crystal; symmetry; method; incompressibility [GPa]
Li2BeSi; F-43m; PET-OMAD-S (machine-learned potential); 65